First-principles data

At the scalar-relativistic r2SCAN level, the Cu + Sn system (two neutral atoms in free space) (lowest state found, φ defined by V(r) = (Z_1Z_2e²/4πε_0r)φ(r)) (remark: not checked against measurements) shows a ratio of the interatomic potential to the unscreened nuclear Coulomb repulsion at 0.7 Å of 0.0224, a ratio of the interatomic potential to the unscreened nuclear Coulomb repulsion at 0.8 Å of 0.0157, a ratio of the interatomic potential to the unscreened nuclear Coulomb repulsion at 0.9 Å of 0.0111, a ratio of the interatomic potential to the unscreened nuclear Coulomb repulsion at 1 Å of 0.00774, a ratio of the interatomic potential to the unscreened nuclear Coulomb repulsion at 1.1 Å of 0.00526 and a ratio of the interatomic potential to the unscreened nuclear Coulomb repulsion at 1.2 Å of 0.00354.
According to RPBE + transition-state theory with a kT/h prefactor, a Si DB (Si_3 back-bonded) near SiO2/Si0.75Ge0.25(001), with Si0.75Ge0.25 strained to Si (0.8 Å into the Si0.75Ge0.25 from interface 2, total charge 0, reaction: Si• + HF → Si-F + H) (remark: one path at one site in one model; the released atom ends up bonded, not free; the products have a lower arrangement; not checked against measurements) has a base-10 logarithm of the reverse rate constant (s⁻¹) including zero-point energy at 125 °C of -1.1 and a base-10 logarithm of the reverse rate constant (s⁻¹) including zero-point energy at 400 °C of 4.9.
At the RPBE + transition-state theory with r2SCAN vibrations level, LuSi (lutetium monosilicide) (space group Cmcm, orthorhombic) (off-stoichiometric, +0.2 at.% Si) (remark: the same calculation in r2SCAN missed its lab check on diffusion in compounds; a lower path may exist) shows an activation energy for net-transport (non-tracer) diffusion of whole formula units along the c axis at 300 °C of 2.79 eV, a log10[Df.u. (cm² s⁻¹)] for net mass transport, not tracer diffusion, at 100 °C, ∥ c of -40.3, a log10[Df.u. (cm² s⁻¹)] for net mass transport, not tracer diffusion, at 300 °C, ∥ c of -27.3 and a log10[Df.u. (cm² s⁻¹)] for net mass transport, not tracer diffusion, at 400 °C, ∥ c of -23.6.
At the r2SCAN on r2SCAN+rVV10 geometries level, the reaction Zr-O + HCl → Zr-Cl + H-O of one molecule with one Zr-O bond in ZrO2 in the amorphous state (single typical site: bond length 2.02 Å, Zr under attack with 7 O neighbors, departing O with 3 Zr neighbors and angles to the bond of 107° and 145°) (remark: the same calculation in r2SCAN+rVV10 missed its lab check on reaction energies; a learned potential made the glass; other bonds change too; the search is unsure in glasses with a metal; the molecule falls apart with no barrier; the attacked bond doesn't fully break) shows a ΔE_rxn (vs. free molecule + empty glass, negative = favourable) of 1.36 eV.